## intermetallic Ba5Ca4 in I4/mmm
r²SCAN results
magnetization M: 0.00 μB/atom

## magnesium iron niobium oxide (Mg2FeNbO6) in R3
r2SCAN+U results
magnetization M: 0.00 μB/atom

## yttrium vanadium oxide (Y2V3O9) in P2_1
r2SCAN+U results
magnetization M: 0.21 μB/atom

## intermetallic MgMnRuGa in F-43m
r²SCAN results
magnetization M: 0.00 μB/atom

## barium zinc iridium oxide (Ba4ZnIr3O12) in R-3m
r²SCAN results
magnetization M: 0.00 μB/atom

## intermetallic YTi2Pt2 in I4/mmm
r²SCAN results
magnetization M: 0.00 μB/atom

## intermetallic NiPd12Al3 in P4/mmm
r²SCAN results
magnetization M: 0.00 μB/atom

## barium yttrium iron oxide (BaYFe2O5) in P4/mmm
r2SCAN+U results
magnetization M: 0.00 μB/atom